Calculated properties

Q: What does r2SCAN give for K3Rh(C2O4)2Cl2·4H2O (C2/m)?
A: The shear modulus is 11.2 GPa, the Young's modulus is 29.0 GPa, the Poisson ratio is 0.30, the density is 2.35 g/cm³, the hydrostatic bulk modulus is 23.0 GPa and the universal anisotropy index is 0.64.

Task: estimate the r2SCAN result for monoclinic Au₂GaLa₈ (C2/m, monoclinic).
Answer: shear modulus 16.3 GPa, Young's modulus 42.6 GPa, Poisson ratio 0.30, density 7.60 g/cm³, hydrostatic bulk modulus 35.7 GPa and universal anisotropy index 0.77

Q: What does r2SCAN give for rhombohedral EuInNi₅ (R3̄m, rhombohedral)?
A: The shear modulus is 53.0 GPa, the Young's modulus is 140 GPa, the Poisson ratio is 0.32, the density is 9.18 g/cm³, the hydrostatic bulk modulus is 128 GPa and the universal anisotropy index is 0.23.

Q: What does r2SCAN give for tetragonal FeGa₂Ir₃ (P4/mmm, tetragonal)?
A: The shear modulus is 91.6 GPa, the Young's modulus is 245 GPa, the Poisson ratio is 0.34, the density is 15.6 g/cm³, the hydrostatic bulk modulus is 252 GPa and the universal anisotropy index is 0.31.

Q: What does r2SCAN+rVV10 give for cubic S₃Y₂ (Ia3̄, cubic)?
A: The shear modulus is 27.7 GPa, the Young's modulus is 73.5 GPa, the Poisson ratio is 0.32, the density is 3.59 g/cm³, the hydrostatic bulk modulus is 69.9 GPa and the universal anisotropy index is 0.03.
As measured, S3Y2 (monoclinic, P21/m) has a density of 3.87 g/cm³ (theoretical density).

Task: estimate the r2SCAN result for triclinic Ca₁₃Pd₂ (P1̄, triclinic).
Answer: shear modulus 10.9 GPa, Young's modulus 27.5 GPa, Poisson ratio 0.26, density 2.09 g/cm³, hydrostatic bulk modulus 19.0 GPa and universal anisotropy index 0.29

Task: estimate the r2SCAN+U result for Fe2GeO5 (P-1).
Answer: shear modulus 74.8 GPa, Young's modulus 191 GPa, Poisson ratio 0.28, density 4.95 g/cm³, hydrostatic bulk modulus 142 GPa and universal anisotropy index 0.26

Task: estimate the r2SCAN result for Co₂CrIn Heusler alloy.
Answer: shear modulus 69.3 GPa, Young's modulus 176 GPa, Poisson ratio 0.27, density 8.65 g/cm³, hydrostatic bulk modulus 129 GPa and universal anisotropy index 1.9